Calculated properties

compound  space group  functional  result  lab value
ScOsB$_2$ (scandium osmium boride)  Pnma  DFT-r2SCAN  crystal density 9.47 g cm⁻³; energy above the lowest-energy combination of other phases -22 meV per atom; atomisation energy per atom 6.87 eV/atom; total density of states (TDOS) at E$_F$ 0.31 per eV per atom  -
Ba$_7$HgTe$_6$ (barium mercury telluride)  C2/m  DFT-PBE  crystal density 5.18 g cm⁻³; energy above the lowest-energy combination of other phases 64 meV per atom; atomisation energy per atom 3.56 eV/atom; total density of states (TDOS) at E$_F$ 0.35 per eV per atom  -
LiCdBS$_3$  Cc  r²SCAN+rVV10  crystal density 3.17 g cm⁻³; energy above the lowest-energy combination of other phases 52 meV per atom; atomisation energy per atom 3.91 eV/atom  -
GeSe (germanium selenide)  Cmcm  r²SCAN+rVV10  crystal density 5.54 g cm⁻³; energy above the lowest-energy combination of other phases 79 meV per atom; atomisation energy per atom 3.54 eV/atom  GeSe (Pnma): cohesive energy 642 kJ/mol, or 3.33 eV per atom (heats of formation); GeSe (orthorhombic, Pnma): density 5.6 g/cm³ (298 K)
Sc2NbAlC  P4/mmm  r²SCAN+rVV10  crystal density 4.33 g cm⁻³; energy above the lowest-energy combination of other phases 107 meV per atom; atomisation energy per atom 5.87 eV/atom; total density of states (TDOS) at E$_F$ 0.50 per eV per atom  -
MgIr4Al3  P4/mmm  DFT-r2SCAN  crystal density 13.27 g cm⁻³; energy above the lowest-energy combination of other phases -15 meV per atom; total density of states (TDOS) at E$_F$ 0.13 per eV per atom  -
RbAuC$_4$ (rubidium gold carbide)  Fmmm  r²SCAN+rVV10  crystal density 5.21 g cm⁻³; energy above the lowest-energy combination of other phases -2 meV per atom; atomisation energy per atom 6.02 eV/atom; total density of states (TDOS) at E$_F$ 0.17 per eV per atom  -
ScIr3B  Pm-3m  DFT-r2SCAN  crystal density 15.05 g cm⁻³; energy above the lowest-energy combination of other phases 92 meV per atom; atomisation energy per atom 7.02 eV/atom; total density of states (TDOS) at E$_F$ 0.42 per eV per atom  -